At the r²SCAN+rVV10 level, TlCdBr3 [Pnma] shows an isochoric specific heat at 298 K of 0.220 J/(g K). At the r²SCAN+rVV10 level, monoclinic YBiSe3 [P2_1/m] shows an isochoric specific heat at 298 K of 0.226 J/(g K). According to DFT (r2SCAN), monoclinic CuPdTeO6 [C2/c] has an isochoric specific heat at 298 K of 0.415 J/(g K). At the DFT (r2SCAN) level, rhombohedral SrPt(BO3)2 [R-3] shows an isochoric specific heat at 298 K of 0.390 J/(g K). At the DFT (r2SCAN) level, BiCuO3 [Pnma] shows an isochoric specific heat at 298 K of 0.302 J/(g K). At the r²SCAN+rVV10 level, rhombohedral MgHgTe2 [R3m] shows an isochoric specific heat at 298 K of 0.200 J/(g K). At the DFT (r2SCAN) level, tetragonal Li2RuF6 [P4_2/mnm] shows an isochoric specific heat at 298 K of 0.791 J/(g K). At the r²SCAN+rVV10 level, monoclinic HfTiS4 [C2/m] shows an isochoric specific heat at 298 K of 0.378 J/(g K).